Simulation summary

| formula | symmetry | system | functional | result |
|---|---|---|---|---|
| monoclinic Ba4Cu3 | C2/m | - | GGA-PBEsol | density of electronic states g(E) within roughly 0.4 eV on either side of the Fermi level 0.860 states/eV per atom; GH 8.70 GPa; Hill Young's modulus EH 22.43 GPa; VRH Poisson's ratio 0.290; polycrystalline longitudinal sound velocity 2.433 km s⁻¹; vt (polycrystal) 1.324 km s⁻¹ |
| Ti5Co3 | P63/mcm | neutral Ti-on-Co antisite, 32-atom cell | GGA-PBEsol | density of electronic states g(E) within roughly 0.4 eV on either side of the Fermi level 1.131 states/eV per atom |
| NiAs-type SnCu | P6_3/mmc | In_Sn, 25% In doping | GGA-PBEsol | density of electronic states g(E) within roughly 0.4 eV on either side of the Fermi level 0.306 states/eV per atom |
| tetragonal TiPd3 | I4/mmm | v_Pd^{0} (site 1 of 2), 32 atoms per supercell | GGA-PBEsol | density of electronic states g(E) within roughly 0.4 eV on either side of the Fermi level 0.654 states/eV per atom |
| tetragonal BaMgPt2In | I-4m2 | - | SCAN | density of electronic states g(E) within roughly 0.4 eV on either side of the Fermi level 0.455 states/eV per atom |
| orthorhombic Rh2Cd5 | Pbam | v_Cd^{0} (site 3 of 3), 28 atoms per supercell | HSE06 | density of electronic states g(E) within roughly 0.4 eV on either side of the Fermi level 0.267 states/eV per atom |
| CuAu-type NiPt | - | Si_Pt, 1/16 substitution | r²SCAN | density of electronic states g(E) within roughly 0.4 eV on either side of the Fermi level 0.932 states/eV per atom; spin polarisation of the electronic states near the Fermi level -56.36 %; net magnetic moment of the simulation cell (spin only) 19 μB; largest local magnetic moment (spin contribution) 0.971 μB |
| monoclinic Ca3Mg2Al7 | C2/m | Hg_Al (6-fold site), 1/21 substitution | OFR2 | density of electronic states g(E) within roughly 0.4 eV on either side of the Fermi level 0.416 states/eV per atom |
| trigonal Y2HfN3 | P-3m1 | v_N^{0} (next to 3 Hf and 3 Y), 24 atoms per supercell | HSE06 | density of electronic states g(E) within roughly 0.4 eV on either side of the Fermi level 0.193 states/eV per atom |
| hexagonal ZrWMo2S8 | P-6m2 | v_S^{0} (site 2 of 4), 36 atoms per supercell | OFR2 | density of electronic states g(E) within roughly 0.4 eV on either side of the Fermi level 0.167 states/eV per atom |
| Sn2Ge5C | Pm | - | HSE06 | density of electronic states g(E) within roughly 0.4 eV on either side of the Fermi level 0.089 states/eV per atom |
| Mn5Si3-type Y5Si3 | - | - | BEEF-vdW | density of electronic states g(E) within roughly 0.4 eV on either side of the Fermi level 0.657 states/eV per atom |
| CoPtNi2Ge2 | P4mm | - | GGA-PBEsol | density of electronic states g(E) within roughly 0.4 eV on either side of the Fermi level 0.815 states/eV per atom |
| tetragonal Zr2MnIr2CuAl2 | P-4m2 | Ag_Ir (site 1 of 2), 1/8 substitution | vdW-DF-cx | density of electronic states g(E) within roughly 0.4 eV on either side of the Fermi level 0.549 states/eV per atom |
| orthorhombic Mo3Rh5 | Amm2 | v_Rh^{0} (site 2 of 3), 32 atoms per supercell | HISS | density of electronic states g(E) within roughly 0.4 eV on either side of the Fermi level 0.551 states/eV per atom |
| trigonal Mg3Y3Zn2Al | P31m | Al_Mg^{0}, 27 atoms per supercell | r²SCAN | density of electronic states g(E) within roughly 0.4 eV on either side of the Fermi level 0.551 states/eV per atom |
| tetragonal Ta4AlGe | I422 | - | optB88-vdW | density of electronic states g(E) within roughly 0.4 eV on either side of the Fermi level 0.624 states/eV per atom |
| tetragonal Sr2SnGe2 | P4/mbm | v_Ge^{0}, 30 atoms per supercell | r²SCAN | density of electronic states g(E) within roughly 0.4 eV on either side of the Fermi level 0.403 states/eV per atom |
| Zr3CN | R3m | Ti substituting for Zr (next to 3 N), 1 in 21 | r²SCAN | density of electronic states g(E) within roughly 0.4 eV on either side of the Fermi level 0.445 states/eV per atom; spin polarisation of the electronic states near the Fermi level -15.63 %; net magnetic moment of the simulation cell (spin only) 3.793 μB; largest local magnetic moment (spin contribution) 0.149 μB |
| rhombohedral TiNb2Ru4Al | R-3m | - | vdW-DF | density of electronic states g(E) within roughly 0.4 eV on either side of the Fermi level 0.625 states/eV per atom |
| rhombohedral ordered Sr0.375Ca0.625 | R-3m | v_Ca^{0} (site 1 of 3), 32 atoms per supercell | GGA-PBEsol | density of electronic states g(E) within roughly 0.4 eV on either side of the Fermi level 1.259 states/eV per atom |
| monoclinic Ti2CoAl | Cm | - | GGA-PBEsol | density of electronic states g(E) within roughly 0.4 eV on either side of the Fermi level 1.043 states/eV per atom; largest local magnetic moment (spin contribution) 0.000 μB |
| tetragonal La2Ir4CuSi3 | P-4m2 | v_Si^{0} (4-fold site), 30 atoms per supercell | r²SCAN | density of electronic states g(E) within roughly 0.4 eV on either side of the Fermi level 0.396 states/eV per atom |
| omega-phase Ti | - | - | GGA-PBEsol | density of electronic states g(E) within roughly 0.4 eV on either side of the Fermi level 1.155 states/eV per atom |